crystal & space group & case & experiment & method & remark & result \\
\hline
WMoS$_{3}$Se & - & ultrathin sheet & - & DFT-PBE & - & lattice constant a 3.221 Å; lattice constant b 5.571 Å; mean distance to the nearest neighbour 2.433 Å; height between the outermost atoms 3.291 Å \\
Al$_{2}$PAs & No. 160 & - & - & PET-OMAD-S (machine-learned potential) & without LO-TO splitting & top optical phonon 412 cm⁻¹ \\
GeSi$_{2}$ & No. 8 & - & - & PET-OMat-S (machine-learned potential) & - & volume 23.2 Å³ per atom \\
α-Ga & - & -4.5% biaxial strain parallel to (001) & unstrained Ga (Cmce): band gap 0 eV (a metal, no gap) & BLYP & - & calculated band gap 0.00 eV \\
RuCoNi & No. 8 & - & - & DFT-PBEsol & doubtful & net moment 0.58 μB per atom \\
Mn2FeB2O6 & Pnnm & - & - & PBE+U & - & lattice constant a 4.671 Å; lattice constant b 5.682 Å; lattice constant c 8.864 Å \\
PtSn$_{4}$ & No. 68 & uniaxial strain ∥ [001]: +3%, transverse dimensions constant & - & MS2 & - & density of states within about 0.2 eV of the Fermi level 0.301 states/eV per atom \\
ZrVC$_{2}$ & No. 123 & - & - & DFT-PBEsol & - & volume 10.8 Å³ per atom \\
AlTiO₃ & R3c & - & - & MACE-MPA-0 (machine-learned potential) & - & shear modulus (Hill average) 81.17 GPa; Young's modulus (Hill average) 214.1 GPa; elastic constant C11 354.9 GPa; elastic constant C12 187.1 GPa; elastic constant C13 118.8 GPa; elastic constant C33 260.9 GPa \\
YCd$_{3}$ & No. 225 & pressurized to 3 GPa & - & PET-OMat-S (machine-learned potential) & without LO-TO splitting & top optical phonon 162 cm⁻¹ \\
NbW$_{2}$MoSe$_{8}$ & No. 156 & - & - & PBE+D3(BJ) & - & energy of formation -0.65 eV per atom \\
ZrAgZnC2 & I-4m2 & -2.4% biaxial strain in the (001) plane, other dimensions held & - & DFT-PBE & without LO-TO splitting & top optical phonon 643 cm⁻¹ \\